First-principles data

FeRhSi [P-3m1] / r²SCAN+rVV10 / net magnetization: 1.0 μ_B/atom
LuAP (LuAlO₃) [P6₃cm] / hybrid DFT (HSE06) / net magnetization: 0.0 μ_B/atom
BiCdIO₂ [I4mm] / r²SCAN+D4 / net magnetization: 0.0 μ_B/atom
Sr2BN2I [P63/mmc] / r²SCAN+rVV10 / net magnetization: 0.0 μ_B/atom